Calculated properties

- GaAl3P4 (P-43m, #215): MACE-MPA-0+D3(BJ) (machine-learned potential) energy of mixing ΔE_mix (reference states: AlP and GaP, both in space group F-43m) 3.748 meV per atom
- AlGaP2 (P-4m2): PBE+D3(BJ) energy of mixing ΔE_mix (reference states: AlP and GaP, both in space group F-43m) 3.592 meV per atom